Computed values

r2SCAN+rVV10 run on β-Si3N4(0001) with 6.0 NH2 and 6.0 NH per nm², etch step (*N)2SiF2 + H2(g) → (*N)SiHF2 + *NH (H2 breaking the Si-N back bond; once the site has reacted with 1 HF; the site also has a dative bond to *NH2), 1.50 nm² cell finished: QTAIM charge of the reacting N atom in the transition state = -2.18 e, QTAIM charge of the reacting Si atom in the transition state = 3.26 e